Calculations on a neutral Se vacancy (site 2 of 7) in W4SSe7 (P3m1) (36-atom cell) with PBE0@PBE (remark: doubtful) yield a theoretical largest gap near EF of 1.419 eV. With PBE+D3(BJ), we obtain for chlorine replacing sulfur (site 2 of 2) in SnPtS₂Se₂ (P3m1, #156) (1 of 8 replaced) a substitution energy E_sub of -0.2 eV.